With TASK, we obtain for Sb on Si's site near the interface of nitrided SiO2 on the polar faces of 4H-SiC (3.1 Å into the 4H-SiC from interface 1, the Si face, (0001), of 4H-SiC against nitrided SiO2) (remark: one site in one model; the same calculation in HSE06 missed its lab check) a (+1/0) charge transition level above the VBM of 4H-SiC of 2.66 eV and a (0/-1) charge transition level above the VBM of 4H-SiC of 2.70 eV.

Calculations on cleavage of nitrogen from surface-bound HCN, with CH and N both staying adsorbed, on NiAl(100) terminated by aluminum with optB88-vdW//rev-vdW-DF2 (remark: not checked against measurements) yield an energy of reaction with all species adsorbed separately of -0.81 eV.

With r²SCAN, we obtain for a platinum atom occupying an indium lattice site (Pt_{In}) in InAlP2 (P-4m2) a nearest-neighbour Pt–P distance, charge state +2 of 2.34 Å, a displacement of Pt from the lattice site in charge state +2 of 0.01 Å, a nearest-neighbour Pt–P distance, charge state +1 of 2.35 Å, a displacement of Pt from the lattice site in charge state +1 of 0.02 Å, a nearest-neighbour Pt–P distance, charge state 0 of 2.35 Å and a displacement of Pt from the lattice site in charge state 0 of 0.04 Å.

Calculations on one N2 molecule in a-Ga2O3 (at one cell's bottleneck, in a ring of 5 Ga and 5 O atoms, centred 1.44 Å from the nearest atom of the undisturbed glass, closest contact N to Ga 2.26 Å, at the transition state) with r2SCAN+rVV10 (remark: a learned potential made the glass; bonds of the glass change; for the intact gas, which may also react with the glass; a lower path may be missing) yield a highest harmonic frequency of the guest (host atoms fixed) of 2360 cm^-1, a 2nd highest harmonic vibrational wavenumber of the guest in the rigid glass of 410 cm^-1, a 3rd highest guest harmonic frequency in the frozen-host approximation of 340 cm^-1, a guest harm. vib. freq. (4th highest, glass fixed) of 310 cm^-1 and a guest harm. vib. freq. (5th highest, glass fixed) of 210 cm^-1.

With r2SCAN-D4//ωB97X-D3(BJ), we obtain for the gas-phase abstraction Zn(C2H5)2 + O → Zn(CH3CH)(C2H5) + OH a ΔH_rxn at 298 K of -58.5 kJ mol⁻¹.

With DD-r2SCAN, we obtain for the vacancy-sulfur pair (V_{O}–S_{O}) in monoclinic hafnium dioxide (on the O site with 3 Hf neighbours at a mean 2.08 Å and the O site with 3 Hf neighbours at a mean 2.08 Å, net spin 1 μB at charge +3 and 0 μB at charge +2, in a metastable form at charge +2) (remark: it has rearranged away from the named sites; one charge is never the lowest (negative U)) an ε(3+/2+) − E_v of 1.54 eV and an E_c − ε(3+/2+) of 5.04 eV.

Calculations on Ru on Ti's site in rutile TiO2 (P42/mnm) (charge -1, spin 1/2, about D2h symmetry, nucleus: O with 2 Ti at 1.93 to 1.94 Å and 1 Ru at 2.00 Å, 2.0 Å from the atom with the most spin, mean of 2 alike) with PBEsol on HSE06 geometries yield a ¹⁷O A_iso of 1.93 MHz, a ¹⁷O dipolar hyperfine coupling T (A∥ = a_iso + 2T) of -6.94 MHz, a ¹⁷O quadrupole coupling constant of -2.90 MHz and a site spin magnetisation (Voronoi-cell integration) of 0.052 electrons.

Calculations on the carbon-boron pair (C_{N}–B_{Al}) in aluminium nitride (AlN) (charge 0, spin 1/2, about C1 symmetry, nucleus: N with 4 Al at 1.89 to 1.91 Å, 3.03 Å from the atom with the most spin) with HSE06 yield a ¹⁴N isotropic hyperfine coupling constant of 6.91 MHz, a dipolar hyperfine coupling T of ¹⁴N (A∥ = A_iso + 2T) of 2.77 MHz, a C_Q(¹⁴N) of 0.36 MHz, a quadrupole asymmetry parameter of 0.22, a site spin magnetisation (Voronoi-cell integration) of 0.050 electrons and a s-orbital spin population in the atom's PAW sphere of 0.003 electrons.

With GGA-PBEsol, we obtain for Pb-doped rutile TiO2 with 1 Pb replacing Ti and 2 interstitial H per 16 formula units (lowest arrangement found, stress-free, space group P1, the ideal rutile cell's axes a ≤ b) (remark: not checked against measurements; the rutile cell can't hold a distortion that may lower it; undoped rutile TiO2 comes out much too soft; includes local shifts around the defects) a mean polar off-centring of titanium along the a axis of 0.009 Å, a mean Ti polar displacement ⟨u_b⟩ of 0.038 Å and an average c-axis polar displacement of titanium atoms of 0.011 Å.

Calculations on Co(CO)3(NO)(ads) on TiN(111) with NH termination, one NH on every next nitrogen lattice site (coverage 1.08 per nm², intact) with r2SCAN+rVV10 (remark: not checked against measurements; an idealized termination) yield a binding energy to the surface (negative if bound) of -0.55 eV.

With r²SCAN, we obtain for an O atom (bonded to 3 In and 1 Zn; 2.97 Å from the defect) at an O vacancy (charge 0; the missing O was bonded to 2 In, 1 Ga and 1 Zn; nearest metals Ga at 1.5 Å, In at 2.1 Å, In at 2.6 Å, Zn at 2.9 Å and Zn at 3.0 Å) in amorphous In-Ga-Zn oxide (In:Ga:Zn = 3:2:1) (remark: such values missed their lab check; a learned potential made the glass) a ¹⁷O quadrupole coupling C_Q (eQV_zz/h) of -3.70 MHz and a η (EFG) of 0.65.

With RPBE on r2SCAN geometries, we obtain for rhenium at an interstitial site (Re_{i}) in zirconium(IV) carbide (ZrC) (Fm-3m) (remark: not checked against measurements) an E_sol(Re) vs. bulk Re of 8.48 eV.